DFT results

Within r²SCAN, rhombohedral Sc₄Rh₂PdAu [#166] is found to have an abs. cross section per particle volume (small sphere in water, 400–700 nm) of 26 μm²/μm³ and an abs. cross section per particle volume (small sphere in water, 700–1350 nm) of 7.3 μm²/μm³.
tetragonal HfGa₂Al [#119] was studied in r²SCAN, where its imaginary part of the dielectric constant due to interband transitions at 3 eV equals 32 and its imaginary part of the dielectric constant due to interband transitions at 5 eV equals 11.
cubic Sr₂RuTaO₆ [#225] was studied in r²SCAN, where its lightness (L*) equals 50, its a* equals 0.00, its b* (CIELAB color) equals -14 and its C* value in CIELAB color space equals 14.
tetragonal TlAgTe₂ [#129] was studied in r2SCAN+rVV10, where its Ag–Te nearest-neighbor distance equals 2.87 Å, its nearest-neighbour spacing d(Te–Te) equals 3.09 Å and its Tl–Te nearest-neighbor distance equals 3.38 Å.
Within r²SCAN, cubic Mo₂Mn₂₁C₆ [#225] is found to have a mean Bader effective charge QB of Mo of 0.26 e, a mean Bader effective charge QB of Mn of 0.40 e and a mean Bader effective charge QB of C of -1.49 e.
langbeinite-type K₂Mg₂Be₃F₁₂ was studied in r²SCAN, where its density of states effective mass for electrons equals 0.60 mₑ, its NC (300 K) equals 1.2e+19 per cm³, its E_CB2 − E_CB1 equals 1.31 eV, its effective hole mass equals 33 mₑ, its hole DOS mass mdh equals 22 mₑ and its effective valence band density of states (300 K) equals 2.5e+21 per cm³.
Within r2SCAN+rVV10 shifted to the HSE06 gap, Cs3TlCa2Cl9 [P-3m1] is found to have a computed absorption onset energy minus bandgap of 0.15 eV, a photon energy at which the direct absorption coefficient reaches 10 μm⁻¹ of 1.06 eV, an absorption coefficient at 589 nm from direct transitions of 0.00 per μm and a limiting efficiency of a 0.5-micrometre-thick solar cell based on the direct absorption spectrum of 2.6 %.
Within r²SCAN, La2RuAu [P4/mmm] is found to have a mean Bader effective charge QB of La of 1.32 e, a mean Bader effective charge QB of Ru of -1.45 e and a mean Bader effective charge QB of Au of -1.18 e.
HgAl2Te3S [P1] was studied in HSE06, where its computed minimum direct band gap equals 2.06 eV, its bandgap calculated with spin–orbit coupling (SOC) equals 1.84 eV and its computed minimum direct band gap with spin-orbit coupling equals 1.84 eV.
rhombohedral Rb₆GeCl₈ [#148] was studied in r2SCAN+rVV10, where its energy above the hull (EAH) equals 39 meV/atom, its atomization energy per atom equals 3.31 eV/atom and its density ρ equals 3.01 g cm⁻³.
C11H16O2S5 [P21] was studied in r2SCAN+rVV10 shifted to the HSE06 gap, where its refractive index nb at 589 nm equals 1.83, its refractive index at 589 nm for light polarized at 32° to a equals 1.85 and its n (λ = 589 nm, E at 39° to c) equals 2.11.
Within r²SCAN, tetragonal TiTa₂Ge₂ [#127] is found to have a lightness (L*) of 77, an a* of 1, a b* (CIELAB color) of 7 and a C* value in CIELAB color space of 7.